Computed values

Crystal & System & Method & Remark & Result \\
\hline
dehydrated amorphous SiO₂ with strained, exposed Si sites and 1.4 free OH/nm² & N atom (in C9H24N3Zr; bonded to 2 C and Zr; N-C 1.45 to 1.47 Å, N-Zr 2.12 Å) of reacted Zr(NEtMe)4 (split into C9H24N3Zr (on O and Si) and C3H8N (on Si)), adsorption density 0.69 nm⁻² & r2SCAN ΔSCF on r2SCAN+rVV10 geometries & its lab check passed, but had no case like this; one small patch, and a learned potential made the glass; the surface is metastable, as it has a lower form; other products may be lower & EB(N 1s) (adsorbate-free surface E_vac = 0, calibrated to one experimental line) 402.34 eV \\
(0001) surface of β-Si₃N₄ with NH₂ and NH coverages of 6.0 and 6.0 nm⁻² & surface N atom (bonded to H and Si, and to Ta of the adsorbate; donating an H bond to N; 0.1 Å above the adsorbate-free surface's top heavy atom) beside the adsorbed product of the step N-H* + Ta(NMe2)5 → N-Ta(NMe2)4* + HNMe2, adsorption density 0.67 nm⁻² & PBEsol ΔSCF on r2SCAN+rVV10 geometries & its lab check passed, but had no case like this; the product may have lower forms & EB(N 1s) (adsorbate-free surface E_vac = 0, calibrated to one experimental line) 401.13 eV; ΔEB(N 1s) relative to the substrate line 0.58 eV \\